## Rb3Ge3Br2ClI6 (Cm, No. 8), +1.5% biaxial strain in the (001) plane
PBEsol results
electron effective mass m*: 0.10 m₀

## W4Se7Te (Cm, No. 8)
PBE+D3(BJ) results
remark: doubtful
electron effective mass m*: 0.45 m₀

## α-WSnO4
PBEsol results
electron effective mass m*: 1.66 m₀

## Pb3Ti2SnO9 (Pm, No. 6), +2.25% biaxial strain in the (001) plane
PBEsol results
remark: doubtful
electron effective mass m*: 3.93 m₀

## ScInGaN3 (P3m1, No. 156), -2.4% biaxial strain in the (10-10) plane, other dimensions held
PBE results
electron effective mass m*: 0.37 m₀

## Al2Ga2P3As (Pm, No. 6), -1.6% uniaxial strain along [100]
LDA results
electron effective mass m*: 0.29 m₀

## NiPS3 (C2/m), +4.5% shear strain between [100] and [010]
PBE+D3(BJ) results
remark: doubtful
electron effective mass m*: 1.34 m₀

## FeAsS (P21/c, No. 14), +2.25% shear strain between [100] and [010]
PBEsol results
remark: doubtful
electron effective mass m*: 2.82 m₀

## Li4Cl3Br (P4/mmm, No. 123)
PBEsol results
electron effective mass m*: 0.42 m₀

## Ga3P2As (P3m1, No. 156), +1.6% biaxial strain in the (0001) plane
GLLB-SC results
electron effective mass m*: 0.19 m₀

## Sc2InGaO6 (Cm, No. 8)
SCAN results
electron effective mass m*: 0.43 m₀

## Sn3S5Se (P3m1, No. 156)
PBE+D3(BJ) results
electron effective mass m*: 0.37 m₀

## Sr2HfTiO6 (Amm2, No. 38), -2% uniaxial strain along [010]
PBE results
remark: doubtful: the k-points may have missed a band edge, or a crossing of bands
electron effective mass m*: 2.14 m₀

## cubic K2SnCl6 (Fm-3m, No. 225)
TPSS results
electron effective mass m*: 0.59 m₀

## GeO2 (Pccn, No. 56), +1.5% biaxial strain in the (001) plane
r2SCAN results
electron effective mass m*: 0.39 m₀

## Y2Sc5GaN8 (C222, No. 21)
PBEsol results
remark: doubtful: the gap is so narrow that the bands may be inverted
electron effective mass m*: 0.19 m₀